First-principles data

When the gas-phase ligand-exchange reaction HfF4 + In(CH3)3 → Hf(CH3)F3 + In(CH3)2F is calculated with ωB97X-D3(BJ), the first reactant's reacting Hf–F bond length is 1.90 Å, the first-reactant Mayer bond order for the Hf–F bond that undergoes reaction is 0.98, the Hirshfeld partial charge on the Hf atom of the first reactant is 1.07 e, the R_In–C (reacting bond in reactant 2) is 2.15 Å, the second-reactant Mayer bond order for the In–C bond that undergoes reaction is 1.03 and the Hirshfeld charge on In in the second reactant is 0.60 e.